At the DFT-PBEsol level, WTaAs3 (C2/m) shows a formation energy from the elements of -0.24 eV atom⁻¹.

According to DFT-PBEsol, VFeSb (P63/mmc) has a formation energy from the elements of 0.02 eV atom⁻¹.